Calculated properties

1. tetragonal Cs₅Co₉ZnAs₁₀ in #82, double counting: fixed, bands: r2scan, kelvin: 600, wavelength: 5000: r2SCAN+DMFT at 600 K with no U on the anions and a fixed double counting, paramagnetic, from the conductivity under 0.5 eV DMFT plasma energy from the partial conductivity sum rule with a cutoff of 0.5 eV 3.02 eV